DFT results

excess fluorine atom in a-Ti₄₂Si₈N₅₀, averaged over supercells, no ZPE correction; r2SCAN (remark: not checked against measurements; a most stable site has a host atom moved to another place, and a lower one may have been missed; for H in metallic glasses such barriers are mostly above the measured ones; a learned potential made the glass); activation energy for diffusion: 2.73 eV